First-principles data

Ga4GeS7 (Pc); r2SCAN; mean Bader charge (Ga) 1.31 e; mean Bader charge (Ge) 0.91 e; mean Bader charge (S) -0.88 e